Calculated properties

- ordered InAs0.8Sb0.2 [I-4]: GGA-PBE unit-cell parameter a 9.921 Å, cell parameter along the c axis 6.282 Å
- Mo3CrN4 [P-6m2]: GGA-PBE (remark: doubtful) unit-cell parameter a 2.818 Å, cell parameter along the c axis 11.17 Å
- WMo2 [C2/m], Pb_Mo (next to 4 Mo and 4 W), x_Pb = 4.17%: GGA-PBEsol density of states N(E) averaged over approximately E_F ± 0.4 eV 0.549 states/eV per atom
- MgTiTa2O8 [P2], Ru_Ta (6-fold site), substitution level 1/4: GGA-PBEsol ΔE_sub 7.4 eV
- Cd4S3O [P-43m]: PBE+D3(BJ) B_0 66 GPa
- Ba2AgSb [Fm-3m], Si_Sb, substitution level 1/8: MACE-MPA-0 (machine-learned potential) ΔE_sub 1.8 eV
- Be3La2As4 [P-6m2]: GGA-PBE heat of formation -0.6 eV atom⁻¹
- Sn2SiGeS8, isolated sheet: DFT-LDA ionization potential 6.6 eV
- In2Al2PAs3 [Cm], (010)-oriented surface, 10.2 Å thick: DFT-LDA γ_surf 0.7 J/m^2
- Cd8SeS3Te4 [P3m1]: GGA-PBEsol heat of formation -0.4 eV atom⁻¹
- ordered NiGe0.5Si0.5 [P21]: DFT-LDA shortest interatomic distance 2.321 Å
- Mg2Cd2S2TeSe [Pm]: PET-MAD-S 1.6+D3(BJ) (machine-learned potential) transverse wave speed c_T in a polycrystalline solid 1.955 km s⁻¹, Debye temperature Θ_D from the average sound velocity 219.0 K
- CuPt-ordered Ga0.5Al0.5As, Se_As (next to 1 Al and 3 Ga), substitution level 1/14: GGA-PBE (remark: doubtful) ΔE_sub 0.4 eV
- chromium trifluoride [R-3c], Cr_i⁰, 32-atom host supercell: SCAN total spin moment m_s of the cell 30 μB, maximum site-projected spin moment 3.799 μB
- CaPbF4 [R-3m], neutral F vacancy (next to 1 Ca, 6 F and 3 Pb), under -1% of biaxial strain in the (0001) plane ({111} on the underlying cubic axes), 24-atom cell: GGA-PBEsol avg. 1NN radial relaxation around the defect (+ outward, − inward) -0.021 Å, largest atomic shift in the host crystal 0.234 Å
- PbSnO2 [P4/nmm], isolated sheet, 2L: PBE0@PBE computed direct gap E_g,dir 3.835 eV